| formula | symmetry | case | theory | result |
|---|---|---|---|---|
| Ba2NF | P-3m1 | +3% (0001) biaxial strain | GLLB-SC | calculated smallest direct gap 3.595 eV |
| Al3InP2As2 | Pmm2 | [100] axis strained uniaxially by -0.8% | DFT-r2SCAN | longest distance from As to its first shell of neighbours 2.592 Å; mean transverse strain 0.201 % |